Computed values

| compound | system | theory | remark | standard Gibbs energy change at 25 °C [kJ/mol] |
|---|---|---|---|---|
| aqueous conversion of [Ce(NH3)(OH)(H2O)6]²⁺ (distorted square antiprismatic, doublet) to [Ce(NH3)(OH)(H2O)4]²⁺ (octahedral, doublet) | reaction balanced with liquid water | ωB97M-V/SMD//B3LYP-D4 with no outer waters | not checked against measurements | 5.3 |